Simulation summary

When the band of the Si-O stretch of O bonded to Al and Si (mixed with the Al-O stretch of O bonded to Al and Si; one mode per cell) at the reacting site after the step O-SiMe3* + AlCl3 → O-AlCl2* + SiMe3Cl (earlier: SiMe3(NMe2) binds at O-H and loses NMe2 as HNMe2) on Q³ α-cristobalite SiO2(101) surface (4.9 SiOH nm⁻²) (1.6 nm² cell) is calculated with DFT-PBEsol (remark: not checked against measurements; the product may have lower forms), the infrared intensity per cell for polarization perpendicular to the surface is 210 km/mol.